Task: estimate the r2SCAN meta-GGA result for rhombohedral La2NH(0001) (R-3m, rhombohedral).
Answer: surface energy 0.7 J/m²

Task: estimate the r2SCAN meta-GGA result for trigonal Pb3Au11PtNa3(0001) (P3m1, trigonal).
Answer: surface energy 0.6 J/m²

Task: estimate the r2SCAN meta-GGA result for the (11-20) surface of AcAlSi (P-6m2).
Answer: surface energy 1.0 J/m²

Q: What does DFT (PBE) give for MgCu2-type Pd2Ba(111) (another cut)?
A: The surface energy is 0.7 J/m².

Q: What does r2SCAN+rVV10 give for cubic Ir4K3Ge4(321) (I-43m, cubic)?
A: The surface energy is 1.0 J/m².

Task: estimate the DFT (PBE) result for tetragonal Ba5Si3(103) (I4/mcm, tetragonal).
Answer: surface energy 0.5 J/m²

Q: What does r2SCAN meta-GGA give for the (210) surface of NiBe (Pm-3m) (no spin)?
A: The surface energy is 2.8 J/m².

Q: What does r2SCAN meta-GGA give for orthorhombic BePtSi(201) (Pnma, orthorhombic)?
A: The surface energy is 1.4 J/m².

Task: estimate the r2SCAN meta-GGA result for the (11-22) surface of BaCuP (P63/mmc).
Answer: surface energy 0.7 J/m²

Q: What does r2SCAN+rVV10 give for the (102) surface of LaCrSe3 (Pnma) (remark: may be polar)?
A: The surface energy is 1.0 J/m².

Task: estimate the r2SCAN meta-GGA result for B2 InRh(110).
Answer: surface energy 1.2 J/m²

Q: What does r2SCAN meta-GGA give for the (211) surface of Mo3P7 (Im-3m) (another cut)?
A: The surface energy is 1.1 J/m².

Task: estimate the r2SCAN meta-GGA result for rhombohedral AuPt2Cs(0001) (R-3m, rhombohedral) (another cut).
Answer: surface energy 0.7 J/m²

Task: estimate the r2SCAN meta-GGA result for Heusler PbPd2Y(110) (Fm-3m, cubic).
Answer: surface energy 1.0 J/m²

Q: What does r2SCAN+rVV10 give for cubic Pb5Pd8Na3(111) (Pm-3m, cubic)?
A: The surface energy is 0.8 J/m².

Task: estimate the r2SCAN meta-GGA result for the (331) surface of ZrIr2Zn (Fm-3m).
Answer: surface energy 2.4 J/m²